DFT results

When an In atom (bonded to 5 O; 3.88 Å from the defect) at an O vacancy (charge +2; the missing O was bonded to 2 Ga and 1 Zn; nearest metals Zn at 1.8 Å, Ga at 2.2 Å, Ga at 2.3 Å, Zn at 2.9 Å and Zn at 3.4 Å) in amorphous InGaZnO4 is calculated with DFT-r2SCAN (remark: such values missed their lab check, which had only other elements; a learned potential made the glass), the QCC C_Q for In-115 is -153 MHz and the asymmetry parameter of the nuclear quadrupole interaction is 0.85.